Q: What does r2SCAN+D3(BJ)-ATM give for tetragonal ScTaO4 (scandium orthotantalate) in I-4m2, no. 119?
A: The average electron effective mass is 0.51 m_0.